DFT results

Compound	Symmetry	System	Method	Remark	Result
Cu4Ni2Ca	I4/mmm	-	WC	-	density of states within about 0.4 eV of the Fermi level 0.668 states/eV per atom
(010)-oriented ordered InP0.4As0.4Sb0.2 surface	Cm	slab thickness = 4.3 Å	DFT-r2SCAN	-	ionization energy 5.36 eV
Zn4RuSc2	P4/nmm	Zr on the Sc site (ZrSc) (10-fold site), substitution level 1/8	rVV10	doubtful: it includes the strain energy of another functional's geometry	substitution energy 0.35 eV
TiVRuSn	F-43m	-	MACE-MPA-0 (machine-learned potential)	-	longitudinal speed of sound in a polycrystal 5.484 km/s; transverse speed of sound in a polycrystal 2.643 km/s; elastic Debye temperature 351.6 K
MnNaRb2O4	P2_1/m	N on the O site (NO) (site 1 of 3), substitution level 1/16	DFT-HSE06	-	lattice constant a 6.015 Å; lattice constant b 6.016 Å; lattice constant c 7.867 Å; mean distance from the doped site to its nearest neighbour 1.569 Å; change in volume per atom 0.452 %
Sr3Ta2O7	I4/mmm	Nb substituting for Ta, 1 in 4	DFT-HSE06	-	density of states within about 0.4 eV of the Fermi level 0.193 states/eV per atom
Th2NSbO	I-4m2	-	DFT-HSE06	-	electron effective mass 0.44 electron masses
Rh5Cr3	Amm2	-	optB86b-vdW	doubtful: the run may have ended in a false, metastable or unconverged electronic or spin state	largest spin moment on one atom 0.000 μB
Ga2In5As7	R3m	neutral Ga vacancy (VGa) (site 2 of 2), cell size N_atoms = 42	DFT-HSE06	doubtful: the moment doesn't fit the electron count, so bands are partly filled on this k-mesh	calculated gap between filled and empty levels 0.000 eV; net spin moment of the cell 1.5 μB; largest spin moment on one atom 0.231 μB
BeAs2	P2_1/c	-	DFT-PBEsol	-	volume 19.0 Å³ per atom
PtNi3S4	Fmmm	-	PET-OMat-S (machine-learned potential)	-	shear modulus (Hill average) 27.45 GPa; Young's modulus (Hill average) 75.85 GPa; highest zone-centre vibration of the computed cell 410.2 cm⁻¹; energy of mixing from PtS and NiS in the P42/mmc structure 10.46 meV/atom; Poisson's ratio (Hill average) 0.382; longitudinal speed of sound in a polycrystal 4.792 km/s
rutile GeO2	P42/mnm	Te substituting for O, 1 in 32	vdW-DF-cx	doubtful: it includes the strain energy of another functional's geometry	substitution energy 8.88 eV